amorphous phase of As2Se3, reaction Se-Se + H2O → Se-OH + H-Se of one molecule with one Se-Se bond, at one 2.36 Å bond picked as typical, with the attacked Se bonded to 1 Se and 1 As, and the leaving Se to 1 Se and 1 As at an angle of 108° to the bond, in the product | r²SCAN+rVV10 (remark: a learned potential made the glass) | q_Bader(attacked Se) 0.32 e | AIM charge on the departing selenium atom -0.05 e | Bader charge q of the O from the incoming molecule -1.08 e | partial charge (Bader) on the transferred H -0.02 e